Calculated properties

Task: estimate the HSE result for Cd incorporated on the Al sublattice (site 2 of 2) in AlGa2As3 (space group R3, rhombohedral) (sublattice concentration 1/4).
Answer: calculated energy separation between the highest filled and lowest empty states 0.000 eV

Task: estimate the r²SCAN result for Re substituting for Lu in M-type LuTaO4 (space group C2/c) (25% Re).
Answer: M_tot per cell 2 μ_B

Task: estimate the r²SCAN+SOC result for ScMg4Se5 (space group I4/mmm, tetragonal).
Answer: calculated bandgap 0.0 eV

Q: What does HSE06+D3(BJ) give for an atomically thin sheet of TeSeF (space group P-1, triclinic) (3L)?
A: The WF is 5.8 eV.

Q: What does r²SCAN-L give for the NiPd2Te6(010) surface (space group C2/m, monoclinic) (d_slab = 8.0 Å) (remark: doubtful: it includes the strain energy of another functional's geometry)?
A: The surface energy is 0.5 J/m2.

Task: estimate the r²SCAN result for Fe3CoPd4 (space group C2/m).
Answer: density of states N(E) averaged over approximately EF ± 0.4 eV 0.596 states/eV per atom, spin polarization near the Fermi level -59.30 % and largest single-site spin moment (m_max) 3.346 μ_B

Q: What does GGA-PBEsol give for the InAgAu(110) surface (space group I4mm, tetragonal) (d_slab = 6.7 Å) (remark: doubtful)?
A: The density of states N(E) averaged over approximately EF ± 0.2 eV is 0.372 states/eV per atom.

Task: estimate the PBEsol+DMFT result for Se incorporated on the C sublattice in CV2 (space group P-3m1, trigonal) (sublattice concentration 1/9).
Answer: max. long-lived d moment (PM state) 0.115 μ_B and largest instantaneous d-electron local moment 1.816 μ_B

Q: What does GGA-PBEsol give for Cl incorporated on the O sublattice (site 1 of 3) in Al3TbB4O12 (space group R32, rhombohedral) (sublattice concentration 1/24)?
A: The M_tot per cell is 11 μ_B and the largest single-site spin moment (m_max) is 5.393 μ_B.

Q: What does PET-OMat-S (machine-learned potential) give for ZnBeTeS (space group Cm, monoclinic)?
A: The formation energy from the elements is -0.6 eV/atom.

Task: estimate the r²SCAN+rVV10 result for Cr2NbSeS5 (space group Cm, monoclinic).
Answer: density 4.246 g/cm3, mean nearest-neighbor separation 2.380 Å, lattice parameter along the a axis 12.76 Å, lattice parameter b 3.414 Å, cell parameter along the c axis 8.159 Å and β (conventional cell) 106.3 °

Task: estimate the r²SCAN result for the full-Heusler InCu2Mn(110) surface (d_slab = 6.5 Å).
Answer: mean nearest-neighbor separation 2.637 Å, film thickness (nucleus to nucleus) 4.840 Å and smallest interatomic separation 2.595 Å

Task: estimate the HISS result for the (100) surface of Sr2Cu (space group I4/mmm) (9.5 Å film).
Answer: calculated bandgap 0.0 eV

Task: estimate the MACE-MPA-0 (machine-learned potential) result for CoGa2 (space group I4/mmm).
Answer: lowest ω_opt(Γ) (< 0 if imaginary) 99.43 cm^-1

Task: estimate the HSE06@PBE result for a (100) slab of argutite (GeO2) (d_slab = 11.1 Å).
Answer: calculated bandgap 3.9 eV
In experiments on bulk GeO2 (rutile, P42/mnm), the band gap is 4.68 eV.

Q: What does HSE06+D3 give for a sheet of Sn3S4Se2 (space group R3) (2 layers) (remark: doubtful)?
A: The conduction band minimum below the vacuum level is 4.8 eV.